Simulation summary

crystal, case, theory, remark, Ru 3d5/2 relative binding energy (substrate line set to zero) [eV], initial-state contribution to the Ru 3d5/2 core-level shift relative to the substrate peak [eV], final-state (screening) contribution to the Ru 3d5/2 binding energy shift from the substrate line [eV]
clean (110) surface of RuAl, "surface Ru atom (bonded to 6 Al and 4 Ru, and to Cl of the adsorbate; level with the adsorbate-free surface's top heavy atom) beside intact adsorbed WOCl4, coverage 1.00 per nm²", r²SCAN ΔSCF on r²SCAN+rVV10 geometries, "its lab check passed, but had no case like this; at best metastable, as a reacted form is lower", -0.11, -0.02, -0.09